First-principles data

| Crystal | Space group | Method | Remark | Result |
|---|---|---|---|---|
| tetragonal ScHf5Si4 (201) | P4/m | DFT (r2SCAN) | - | work function 4.18 eV |
| rhombohedral ZnGaPS | R3m | strained cells' stresses (r2SCAN+rVV10) | - | longitudinal modulus, as AMSET was given it 147 GPa |
| tetragonal TiPt8 (301) | I4/mmm | DFT (r2SCAN) | - | surface energy 1.86 J/m2 |
| orthorhombic CaPb6Sn2 | Immm | DFT-PBEsol | - | resistivity at 300 K of a square wire 8 nm wide 68.2 μΩ cm |
| orthorhombic BaCr2O4 | Pmmn | r2SCAN with the gap of HSE06, with independent particles | - | film's extinction coefficient k at 365 nm 0.00; film's refractive index n at 365 nm 2.16 |
| MgCdGe2P4 | I-4 | HSEsol | - | static dielectric constant 11.0 |
| rhombohedral La2Fe2Ni15 | R-3m | DFT (r2SCAN) | - | volume 12.9 Å³/atom |
| orthorhombic SrMgIn2 (010) | Cmcm | r2SCAN+rVV10 | - | work function 3.10 eV |
| cubic Ba2HfTiO6 | Fm-3m | hybrid DFT (HSE06) | without LO-TO splitting | highest zone-center phonon frequency 801 cm-1 |
| Mg2Sn3O8 | P4332 | DFT (r2SCAN) | - | net magnetic moment 0.00 μB/atom |
| trigonal Mo2TeSe3 | P3m1 | strained cells' stresses (r2SCAN+rVV10) | - | longitudinal modulus, as AMSET was given it 93 GPa |
| gamma-Ge3N4 | Fd-3m | a fit to the RPA's screening (on r2SCAN's bands) | - | inverse range of the screening 1.49 Å⁻¹ |
| orthorhombic ZnBe2S3 | Fdd2 | DFT (r2SCAN) | - | net magnetic moment 0.00 μB/atom |
| monoclinic Ti6In2O (100) | C2/m | DFT (r2SCAN) | - | surface energy 1.68 J/m2 |
| orthorhombic LaCrOTe2 | Pnma | DFT (r2SCAN) | - | shear modulus 32 GPa; Young's modulus 82 GPa |
| Ba2MnO4 | I4/mmm | DFT (r2SCAN) | - | bulk modulus 109 GPa |